First-principles data

Q: What does r2SCAN give for trigonal Mo3Si5C8 (No. 156)?
A: The V/N is 11.3 Å3/atom.

Q: What does HSE06 give for orthorhombic TiRuNi3Al3 (No. 38) (ε_[100] = +1.6%, uniaxial)?
A: The theoretical bandgap energy is 0.00 eV.

Task: estimate the HSE06+D3(BJ) result for triclinic C2H8ClN5O (No. 2) (ε_[001] = -4.5%, uniaxial).
Answer: theoretical bandgap energy 5.92 eV

Task: estimate the rVV10 result for CH4 (I-43m) (at 1 GPa).
Answer: conduction-band effective mass 0.64 mₑ

Task: estimate the GLLB-SC result for a freestanding sheet of ordered W0.5Mo0.5O3.
Answer: conduction-band effective mass 0.65 mₑ

Q: What does SCAN give for monoclinic Na2Li2HfS2O2 (No. 12) (remark: doubtful)?
A: The conduction-band effective mass is 0.67 mₑ.

Q: What does r2SCAN+rVV10 give for trigonal WPt2S4Se2 (No. 156)?
A: The V/N is 19.9 Å3/atom.

Task: estimate the PBEsol result for tetragonal ordered Mg0.2Cd0.4Hg0.4Se (No. 119) (remark: doubtful: the gap is so narrow that the bands may be crossed or inverted).
Answer: theoretical direct gap Eg,dir 0.081 eV

Task: estimate the PBEsol result for monoclinic ordered K0.5Rb2.5AgBr2 (No. 12) (ε_[100] = -0.75%, uniaxial).
Answer: ΔE vs. the undeformed cell 0.075 meV/atom and uniaxial stress (+ tensile, − compressive) -0.078 GPa

Task: estimate the PBEsol result for rhombohedral CsLuCl2Br2 (No. 160) (external pressure of 0.5 GPa) (remark: doubtful).
Answer: conduction-band effective mass 1.44 mₑ

Task: estimate the PET-OMat-S (machine-learned potential) result for tetragonal Nb4Ru2NiAl9 (No. 99).
Answer: isotropic shear modulus μ (Hill approximation) 58.38 GPa, modulus of elasticity (Hill average) 154.3 GPa, second-order elastic constant C11 206.2 GPa, second-order elastic constant C12 118.3 GPa, second-order elastic constant C13 114.1 GPa and second-order elastic constant C33 192.7 GPa

Task: estimate the r2SCAN result for tetragonal PtCo3Al4 (No. 123).
Answer: near-Fermi-level density of states (DOS, window half-width ≈ 0.2 eV) 0.290 states/eV per atom

Task: estimate the OFR2 result for Ta6Zr6PdPt3 (R3) (remark: doubtful: it includes the strain energy of another functional's geometry).
Answer: heat of formation -0.41 eV atom⁻¹

Q: What does HSE12 give for SmAsO4 (I41/a) (-0.8% biaxial strain in the (001) plane)?
A: The maximum site-projected spin moment is 4.956 μB, the ΔE vs. the undeformed cell is 1.358 meV/atom and the ⟨σ∥⟩ (tension positive) is -2.318 GPa.

Q: What does LDA give for CaAg2GeO4 (I222) (remark: doubtful: it includes the strain energy of another functional's geometry)?
A: The heat of formation is -1.55 eV atom⁻¹.

Task: estimate the PBEsol result for tetragonal BaCdBiCl (No. 129).
Answer: lowest optical-branch frequency at the BZ center (negative for an imaginary mode) 23.58 cm-1